First-principles data

With TASK, we obtain for a Si vacancy with added H near the interface of SiO2 on Si(001) (model 3) (3.4 angstroms inside the silicon from interface 1) (remark: one site in one model; one charge is only metastable; the same calculation in HSE06 missed its lab check) a transition level above valence band of Si (+1/0) of -0.14 eV.
Calculations on a Si dangling bond (backed by three Si, a centre of the Pb family) near the interface of HfO2/SiO2 on Si(110) (0.8 Å into the Si from interface 1, the upper (110) face of Si against SiO2) with HISS (remark: one site in one model; the same calculation in HSE06 failed its lab check) yield a transition level above valence band of Si (+1/0) of 0.24 eV and a transition level above valence band of Si (0/-1) of 1.23 eV.